First-principles data

formula; symmetry; case; theory; result; lab value
α-quartz silica; -; -3% (0001) biaxial strain; PBEsol; "lowest optical phonon frequency at Γ (imaginary shown as negative) 130.8 1/cm; ε∞ (isotropic average) 2.562; mean long-wavelength refractive index 1.601; Δn (ne − no) 0.022"; "unstrained SiO2 (quartz, P3121): refractive index 1.552 (single crystal, at 515 nm), size of the birefringence 0.009 (approximate value); unstrained SiO2 (α-quartz, P3121): electronic permittivity 2.4"
Y2Sc3InN6; P3m1, trigonal; fixed Y2Sc3GaN6 cell; PBEsol; electron effective mass 0.30 m_0; -